DFT results

amorphous InGaO_x (In/Ga = 1/2), 48 Ga atoms, undefected host, quenched structure no. 7; r2SCAN with semicore states (remark: such values missed their lab check; a learned potential made the glass); avg. ⁷¹Ga QCC magnitude (C_Q, all sites) 18.4 MHz; average magnitude of C_Q(⁷¹Ga) for the 31 Ga atoms bonded to 4 O 18.9 MHz; average magnitude of C_Q(⁷¹Ga) for the 14 Ga atoms bonded to 5 O 17.8 MHz; average magnitude of C_Q(⁷¹Ga) for the 3 Ga atoms bonded to 6 O 16.2 MHz
amorphous oxide with a metal composition of In:Ga:Zn = 2:1:1, 18 Ga atoms, undefected host, quenched structure no. 8; r2SCAN with semicore states (remark: such values missed their lab check; a learned potential made the glass); avg. ⁷¹Ga QCC magnitude (C_Q, all sites) 19.1 MHz; average magnitude of C_Q(⁷¹Ga) for the 11 Ga atoms bonded to 4 O 20.0 MHz; average magnitude of C_Q(⁷¹Ga) for the 7 Ga atoms bonded to 5 O 17.6 MHz